RhCo<sub>3</sub>Ag<sub>3</sub>Cu in P-4m2 / PET-OMat-S (machine-learned potential) / bulk modulus K 142 GPa
C<sub>16</sub>H<sub>14</sub>IN<sub>3</sub>S<sub>2</sub> in P1, 4.5 GPa / HSE06+D3(BJ) / electron effective mass m* 2.19 m0
GaAl<sub>4</sub>AsSb<sub>4</sub> in Imm2 / TASK / theoretical minimum direct energy gap 1.453 eV
Mg<sub>2</sub>Cd<sub>2</sub>S<sub>3</sub>Te in R3m / LMBJ / m<sub>h</sub>* (harmonic average over directions) 0.566 m0
Ti4MnAu3 in P4/mmm, on the lattice of Ti4MnCu3 / DFT-LDA / average DOS within approximately ±0.2 eV of the Fermi level 1.003 states/eV per atom / largest on-site spin moment 0.000 Bohr magnetons
Sr<sub>3</sub>Sb<sub>2</sub>O<sub>8</sub> in R-3m, under biaxial strain of +2% in the (0001) plane, other dimensions fixed / r2SCAN meta-GGA / electron effective mass m* 0.40 m0
orthorhombic Ta2WVS8 (tantalum tungsten vanadium sulfide) in Imm2, under 0.5 GPa / r²SCAN+D3(BJ) / maximum distance from W to its first-shell neighbors 2.411 Å / change in cell volume -1.064 %
Mg2ScWO6 in R3, R3 order with 25% unlike pairs / DFT (PBEsol) / cell volume per atom 11 Å^3/atom
K<sub>2</sub>Au<sub>2</sub>ZrTe<sub>4</sub> in C222 / r²SCANh / theoretical energy gap 1.2 eV
Mg<sub>2</sub>Y<sub>2</sub>Rh<sub>4</sub>SnSi<sub>3</sub> in P-1, 42% unlike-species pairs, P-1 ordering / MACE-MPA-0 (machine-learned potential) / shear modulus (VRH average) 54.49 GPa / E<sub>VRH</sub> 139.4 GPa / frequency of the highest optical mode at Γ in the computed cell 340.9 cm^-1 / ΔE relative to the Cm configuration -5.044 meV atom⁻¹ / Poisson's ratio (Hill) 0.279 / aggregate compressional wave velocity V<sub>P</sub> 5.212 km s⁻¹
C<sub>10</sub>H<sub>6</sub>Tl<sub>2</sub>F<sub>4</sub>N<sub>4</sub> in C2/m / HSE06+D3 / theoretical energy gap 3.0 eV
BaTiO3 in Amm2 / DFT (PBEsol) (remark: doubtful) / m<sub>h</sub>* (harmonic average over directions) 1.197 m0
phosphorus pentoxide (P<sub>2</sub>O<sub>5</sub>) in P6<sub>3</sub>/mmc / SOGGA11 / electron effective mass m* 0.64 m0
Zr<sub>3</sub>Co<sub>2</sub>NiSi<sub>3</sub> in P3m1 / r2SCAN meta-GGA / crystal density 5.986 g/cm^3 / mean NN distance 2.433 Å / unit-cell parameter a 3.931 Å / c-axis lattice parameter 11.08 Å / avg. 1NN shell distance (Zr site) 2.777 Å
Cs<sub>2</sub>KHS<sub>2</sub>O<sub>8</sub> in C2/m, cell parameters taken from Cs<sub>2</sub>KHSe<sub>2</sub>O<sub>8</sub> / DFT (PBEsol) / electron effective mass m* 0.50 m0
Zn8SeTe7 in Pmm2, +3.6% shear strain between [100] and [001] / BEEF-vdW / strong-absorption onset (α = 10 μm⁻¹) 2.401 eV / reflectance (589 nm) 30.75 % / index of refraction at 589 nm 3.468 / optical constant k at λ = 589 nm 0.265 / index of refraction at 193 nm 1.493